Simulation summary

Compound, Space group, Case, Method, Remark, Result
LuIn3, Pm-3m, -, PBE, doubtful, Fermi velocity averaged over the Fermi surface 7.240 10⁵ m/s
N1 Zr1, "P63/mmc, #194", in the unit cell of NbN, PBE, doubtful, Fermi velocity averaged over the Fermi surface 5.152 10⁵ m/s
FeCoPt, I4mm, -, PBEsol, -, "Fermi velocity averaged over the Fermi surface 2.978 10⁵ m/s; spin polarization P close to the Fermi level -55.53 %; largest single-site spin moment (m_max) 2.728 Bohr magnetons; free-carrier plasma energy averaged over all directions 6.011 eV; unscreened plasma energy in the basal plane 6.369 eV; ħω_p,c 5.224 eV"
BiSb, Pm-3m, -, PBE, -, Fermi velocity averaged over the Fermi surface 12.67 10⁵ m/s